First-principles data

xenotime YPO4 in I41/amd, tetragonal, electrons in the conduction band by r2SCAN with spin–orbit coupling -> highest power factor over relaxation time (300 K) 21 ×10¹⁰ W/(m K² s), highest power factor over relaxation time (600 K) 44 ×10¹⁰ W/(m K² s), highest power factor over relaxation time (900 K) 57 ×10¹⁰ W/(m K² s)
Ba3ScCO3F7 in Cmcm, orthorhombic, hole carriers by r2SCAN with spin–orbit coupling (remark: The holes are so heavy that they may hop rather than move in bands, which the calculation assumes) -> highest power factor over relaxation time (300 K) 1.1 ×10¹⁰ W/(m K² s), highest power factor over relaxation time (600 K) 0.75 ×10¹⁰ W/(m K² s), highest power factor over relaxation time (900 K) 0.67 ×10¹⁰ W/(m K² s)
AuAgBaSe2 in Cmme, orthorhombic, electrons in the conduction band by HSE06 with spin–orbit coupling -> highest power factor over relaxation time (300 K) 15 ×10¹⁰ W/(m K² s), highest power factor over relaxation time (600 K) 45 ×10¹⁰ W/(m K² s), highest power factor over relaxation time (900 K) 77 ×10¹⁰ W/(m K² s)
Sn2RbBr5 in I4/mcm, tetragonal, electrons in the conduction band by r2SCAN with spin–orbit coupling -> highest power factor over relaxation time (with a coefficient of at least 100 microvolt per K, 600 K) 14 ×10¹⁰ W/(m K² s), highest power factor over relaxation time (with a coefficient of at least 100 microvolt per K, 900 K) 28 ×10¹⁰ W/(m K² s)
Mg2HfZrN4 in P2/m, electrons by r2SCAN with spin–orbit coupling -> highest power factor over relaxation time (300 K) 10 ×10¹⁰ W/(m K² s), highest power factor over relaxation time (600 K) 29 ×10¹⁰ W/(m K² s), highest power factor over relaxation time (900 K) 53 ×10¹⁰ W/(m K² s)
BiLaSr2O6 in R-3, rhombohedral, hole carriers by r2SCAN with spin–orbit coupling -> highest power factor over relaxation time (300 K) 24 ×10¹⁰ W/(m K² s), highest power factor over relaxation time (600 K) 34 ×10¹⁰ W/(m K² s), highest power factor over relaxation time (900 K) 37 ×10¹⁰ W/(m K² s)
Fe2P-type Pt2Ge, hole carriers by HSE06 with spin–orbit coupling -> highest power factor over relaxation time (300 K) 0.21 ×10¹⁰ W/(m K² s), highest power factor over relaxation time (600 K) 0.96 ×10¹⁰ W/(m K² s), highest power factor over relaxation time (900 K) 2.3 ×10¹⁰ W/(m K² s)
wolframite-type MoMgO4, electrons in the conduction band by r2SCAN with spin–orbit coupling -> highest power factor over relaxation time (300 K) 6.4 ×10¹⁰ W/(m K² s), highest power factor over relaxation time (600 K) 17 ×10¹⁰ W/(m K² s), highest power factor over relaxation time (900 K) 25 ×10¹⁰ W/(m K² s)
CsLiN2H4 in P6222, hexagonal, hole carriers by HSE06 with spin–orbit coupling (remark: The holes are so heavy that they may hop rather than move in bands, which the calculation assumes) -> highest power factor over relaxation time (300 K) 11 ×10¹⁰ W/(m K² s), highest power factor over relaxation time (600 K) 11 ×10¹⁰ W/(m K² s), highest power factor over relaxation time (900 K) 10 ×10¹⁰ W/(m K² s)
HgP2 in P63/mmc, electrons by r2SCAN with spin–orbit coupling (remark: The undoped crystal's own electrons and holes change the coefficient by 10 μV/K or more up to 10¹⁹ per cm³ at 600 K and up to 10¹⁹ at 900 K, and the second set's often at heavier doping and lower temperature too. Those values hang on the gap, and on giving electrons and holes the same relaxation time. r2SCAN usually makes a gap too narrow. HSE06 gives these bands a gap of 0.27 eV) -> highest power factor over relaxation time (300 K) 29 ×10¹⁰ W/(m K² s), highest power factor over relaxation time (600 K) 76 ×10¹⁰ W/(m K² s), highest power factor over relaxation time (900 K) 130 ×10¹⁰ W/(m K² s)
Zn2SiSe4 in I-42m, tetragonal, hole carriers by r2SCAN with spin–orbit coupling -> highest power factor over relaxation time (300 K) 35 ×10¹⁰ W/(m K² s), highest power factor over relaxation time (600 K) 57 ×10¹⁰ W/(m K² s), highest power factor over relaxation time (900 K) 61 ×10¹⁰ W/(m K² s)
Ag2SiTe3 in Cmc21, holes by HSE06 with spin–orbit coupling -> highest power factor over relaxation time (300 K) 7.1 ×10¹⁰ W/(m K² s), highest power factor over relaxation time (600 K) 19 ×10¹⁰ W/(m K² s), highest power factor over relaxation time (900 K) 29 ×10¹⁰ W/(m K² s)